Calculated properties

Within optB88-vdW, tetragonal carbon diselenide [P4_2/mnm, #136] (external pressure of 1.5 GPa) is found to have a calculated band gap of 1.60 eV.